Calculated properties

Q: What does DD-PBE0 on HSE06 geometries give for a substitutional sulfur impurity at the oxygen site in cubic In$_2$O$_3$ (charge +3, spin 1/2, about C1 symmetry, nucleus: In with 4 O at 2.04 to 2.11 Å and 1 S at 2.51 Å, 2.51 Å from the atom with the most spin) (remark: this charge is never the stable one)?
A: The quadrupole coupling eQVzz/h of ¹¹⁵In is 498 MHz and the net spin on the atom (in its Voronoi cell) is 0.022 electrons.

Q: What does DD-PBE0 on HSE06 geometries give for W on In's site next to a vacancy of Ga in InGaZnO4 in P2/m (Ga and Zn ordered in rows, charge +2, spin 1, on the In site with 6 O at a mean 2.19 Å, about C1 symmetry, nucleus: In with 6 O at 2.11 to 2.29 Å, 4.99 Å from the atom with the most spin)?
A: The quadrupole coupling eQVzz/h of ¹¹⁵In is 214 MHz and the net spin on the atom (in its Voronoi cell) is -0.001 electrons.